{"compound": "tetragonal Cd2OTe", "space_group": "I-42d", "method": "r2SCAN+rVV10", "crystallographic density D_x [g/cm^3]": 6.53, "signed distance to the hull of all other phases (positive above) [meV/atom]": 131, "energy of cohesion [eV per atom]": 2.79}
{"compound": "tetragonal lithium magnesium zinc nitride (Li2MgZnN2)", "space_group": "I-42d", "method": "DFT-r2SCAN", "net magnetization [Bohr magnetons per atom]": 0.00}
{"compound": "tetragonal Ru-Ir compound Ru4Ir5(211)", "space_group": "I4/mmm", "method": "DFT-r2SCAN", "E_vac − E_F [eV]": 4.76}
{"compound": "LiNbO3-type FeGaO3", "method": "DFT-HSE06", "mean atomic volume [A^3/atom]": 9.9}
{"compound": "monoclinic potassium lead selenide (K2Pb2Se3)", "space_group": "C2/c", "system": "(20-1)-oriented surface", "method": "r2SCAN+rVV10", "E_vac − E_VBM [eV]": 4.51}
{"compound": "Ni4Ta2O9", "space_group": "Pbcn", "method": "DFT-r2SCAN", "compression modulus [GPa]": 186}
{"compound": "tetragonal Ta-Pd-Au compound Ta3Pd7Au2(114)", "space_group": "I4/mmm", "method": "DFT-r2SCAN", "surface energy per unit area [J/m^2]": 2.04}
{"compound": "orthorhombic yttrium ruthenium boride (YRuB2)", "space_group": "Pnma", "method": "DFT-r2SCAN", "calculated VBM–CBM gap [eV]": 0.00, "lab value": "band gap 0 eV (LuRuB2 type, a metal, no gap)"}
{"compound": "ThHg2Sn", "space_group": "P4/mmm", "system": "(001) surface", "method": "DFT-r2SCAN", "E_vac − E_F [eV]": 4.01}
{"compound": "Mn2Fe", "space_group": "I4/mmm", "system": "(103) surface", "method": "DFT-r2SCAN", "E_vac − E_F [eV]": 4.31}
{"compound": "monoclinic silver fluoride (Ag3F8)", "space_group": "P2_1/c", "method": "DFT-r2SCAN", "remark": "the magnetic order is undecided", "max. atomic moment [μB]": 0.54, "saturation magnetization [T]": 0.08}
{"compound": "LiLa12Co6", "space_group": "Im-3", "method": "DFT-r2SCAN", "net magnetization [Bohr magnetons per atom]": 0.03}
{"compound": "orthorhombic Pr-Co-Ga compound Pr3Co3Ga", "space_group": "Cmcm", "method": "DFT-r2SCAN", "remark": "4f moments left out", "net magnetization [Bohr magnetons per atom]": 0.00}
{"compound": "orthorhombic Mn-Ir compound Mn5Ir(021)", "space_group": "Cmmm", "method": "DFT-r2SCAN", "E_vac − E_F [eV]": 3.80}
{"compound": "wurtzite AlN", "space_group": "P63mc", "method": "DFT-HSE06", "K_HSE06 [GPa]": 212.2, "shear modulus calculated with the HSE06 hybrid functional [GPa]": 131, "modulus of elasticity (HSE06) [GPa]": 326, "lab value": "bulk modulus 210.4 GPa (wurtzite, derived from measured elastic constants), shear modulus 131 GPa, Young's modulus 320 GPa (ceramic, 170 W/m/K grade substrate)"}
{"compound": "tetragonal BeZnSi2P4", "space_group": "I-42m", "method": "DFT-HSE06", "calculated minimum direct energy gap [eV]": 1.55}